Simulation summary

| crystal | system | functional | remark | result |
|---|---|---|---|---|
| 4H-SiC | H-Be pair (Hᵢ–Be(Si)), 4H polytype, charge -1, nearly C3v symmetry, local vibrational mode: the 3rd highest of 4, in a phonon gap | RPBE at r2SCAN's lattice | its lab check passed, but had no case like this | harmonic vibrational frequency 671 1/cm |
| hydroxylated α-Al2O3(0001), with 15.3 bridging OH per nm² | band of the bend of OH bonded to two Al (mixed with the bend of CH bonded to two C and Hf; the 2nd highest in wavenumber of 4 such; 2 modes per cell) at the reacting site after the step O-H* + Hf(MeCp)2Me(OMe) → O-Hf(MeCp)2(OMe)* + CH4, 1.4 nm² cell | GGA-PBEsol | such values missed their lab check in r2SCAN+rVV10; the product may have lower forms | harmonic vibrational frequency (intensity-weighted average) 866 1/cm |
| α-cristobalite SiO2(101) with 4.9 single silanols per nm² | band of the rock of CH3 bonded to N (the 2nd highest in wavenumber of 3 such; one mode per cell) at the reacting site after the step O-H* + Mo(NtBu)2(NMe2)2 → O-Mo(NtBu)2(NMe2)* + HNMe2, 1.6 nm² cell | r2SCAN+rVV10 | such values missed their lab check in r2SCAN+rVV10; the product may have lower forms | harmonic frequency 1140 1/cm; harmonic freq. (deuterated, H → D) 917 1/cm |
| bare silicon (001) surface with a 2×1 reconstruction | band of the rock of PH2 bonded to Ge (one mode per cell) at the reacting site after the step PH3(g) → PH2* + H* (at the two atoms of one dimer (bare Ge and bare Ge)), 2.4 nm² cell | rev-vdW-DF2 | the product may have lower forms | harmonic frequency 659 1/cm |
| GaN(0001) with OH and H₂O coadsorbed in a 3:1 ratio and occupying all top-layer Ga sites | band of the O-H stretch of OH bonded to Ga (3 modes per cell), 1.0 nm² cell | r2SCAN+rVV10 | the slab has an unscreened polarization field | harmonic vibrational frequency (intensity-weighted average) 3761 1/cm; anharmonicity-corrected wavenumber (Morse model) 3573 1/cm; harmonic freq. (deuterated, H → D) 2737 1/cm |
| monoclinic Ga₂O₃ | H-C pair (Hᵢ–C(O)), charge +1, at a 3-fold site of O, C1 symmetry, local vibrational mode: the highest of 4, mainly a stretch of O-H | PBEsol at r2SCAN's lattice | rough, as the stretch pulls hard on its neighbours | harmonic mode frequency ω (80-site supercell, Brillouin zone sampled at one point) 1903 1/cm |
| gaseous MnOF⁺ | quartet, cation of: fluorooxomanganese | ωB97X-D3(BJ) | - | harmonic frequency 1 of 3 (lowest to highest) 184 1/cm; harmonic frequency 2 of 3 (lowest to highest) 602 1/cm; harmonic frequency 3 of 3 (lowest to highest) 814 1/cm |
| β-Si₃N₄(0001) (NH₂: 6.0 nm⁻², NH: 6.0 nm⁻²) | band of the antisymmetric N-H stretch of hydrogen-bonded NH2 bonded to Si (one mode per cell) at the reacting site before the step N-MoF5* + N2H4 → N-MoF4(NHNH2)* + HF (earlier: MoF6 binds at N-H and loses F as HF; one surface proton had also moved), 1.5 nm² cell | GGA-PBEsol | such values missed their lab check in r2SCAN+rVV10 | harmonic frequency 3474 1/cm |
| gaseous CrF2⁻ | sextet, anion of: chromium difluoride | ωB97X-D3(BJ) | - | harmonic frequency 1 of 4 (lowest to highest) 92 1/cm; harmonic frequency 2 of 4 (lowest to highest) 94 1/cm; harmonic frequency 3 of 4 (lowest to highest) 447 1/cm; harmonic frequency 4 of 4 (lowest to highest) 535 1/cm |
| sinoite (Si₂N₂O) | B substituting for Si, charge -1, C1 symmetry, local vibrational mode: the 2nd highest of 3, mostly of atoms other than the defect's B, in a phonon gap | HSE06 at r2SCAN's lattice | its lab check passed, but had no case like this | harmonic vibrational frequency 848 1/cm |
| cubic Y₂O₃ | H-Al pair (Hᵢ–Al(Y)), charge +1, C1 symmetry, local vibrational mode: the 3rd highest of 6, a bend or wag of H across its bond to O | PBEsol at r2SCAN's lattice | the structure may be metastable in r2SCAN | harmonic vibrational frequency 837 1/cm |
| OH/H-terminated Ge(100)-(2×1) (one of each per dimer, all OH on the same side of the dimer row) | band of the Mo-Cl stretch of Cl bonded to Mo (mixed with the skeletal bend at Mo bonded to Cl and three O; one mode per cell) at the reacting site after the step O-H* + MoO2Cl2 → O-MoO2Cl* + HCl, 1.3 nm² cell | GGA-PBEsol | the product may have lower forms | harmonic frequency 404 1/cm |